Computed values

Q: What does r2SCAN give for a Ga atom (bonded to 5 O; 3.78 Å from the defect) at an O vacancy (charge 0; the missing O was bonded to 3 Ga; nearest metals Ga at 1.4 Å, Ga at 1.6 Å, Ga at 2.6 Å, Ga at 3.3 Å and Ga at 3.3 Å) in amorphous gallium zinc oxide with an atomic Ga:Zn ratio of 5:1 (remark: not checked against measurements; a learned potential made the glass; includes a lasting rearrangement of the glass; with the core hole its sign may differ)?
A: The initial-state Ga 1s core-level binding energy shift relative to the Ga average in the defect-free film is 0.15 eV and the initial-state gallium 1s core-electron binding energy minus that of the same atom without the defect is 0.04 eV.

Q: What does r2SCAN on HSE06 geometries give for a defect pair of La substituting for Zr and an O vacancy (La_Zr–V_O) in zircon (ZrSiO4) (charge -2, spin 1/2, about Cs symmetry, nucleus: O with 1 Si at 1.60 Å, 1 Zr at 2.15 Å and 1 La at 2.39 Å, 2.15 Å from the atom with the most spin) (remark: in a test radical the isotropic part was over 25% off the all-electron value)?
A: The isotropic ¹⁷O hyperfine constant A_iso is 2.37 MHz and the ¹⁷O dipolar hyperfine coupling T (A∥ = a_iso + 2T) is -1.50 MHz.